| formula | symmetry | system | method | E_vac − E_VBM [eV] |
|---|---|---|---|---|
| ZrI2 | - | Br_I (site 1 of 2) in a sheet, 1 out of 24 | HSE06 hybrid DFT | 4.5 |
| Y3As2Bi | P-3m1 | (10-10) surface, 7.2 Å film | WC | 3.9 |
| vacancy-ordered double perovskite Cs2TeCl6(111) surface | - | film 12.0 angstroms in thickness | optB88-vdW | 6.3 |
| AlGa4Sb5(100) surface | I-4 | film 9.7 angstroms in thickness | HISS | 5.3 |
| YLuO4(010) surface | Cm | film 5.4 angstroms in thickness | HSE06 hybrid DFT | 4.7 |
| Ca2CdAsBi | Cmc21 | (100) surface, 8.9 Å film | vdW-DF3-opt1 | 3.9 |
| ZrHfS2Se2 | C2/m | 2D slab, 3 ML | HSE03 | 6.4 |
| VRbCl6(010) surface | C2/m | film 17.2 angstroms in thickness | HSE06 hybrid DFT | 8.1 |
| RbBr2Cl(010) surface | Cm | film 5.1 angstroms in thickness | mTASK | 7.1 |
| Ge3SeTe2(11-20) surface | P3m1 | film 8.2 angstroms in thickness | DFT-LDA | 5.1 |
| Pb2SeTe(11-20) surface | R3m | film 4.3 angstroms in thickness | HSE06 hybrid DFT | 5.1 |
| CdBr2 | - | Zn substituting for Cd in a sheet, 1 in 12 | DFT (PBEsol) | 7.2 |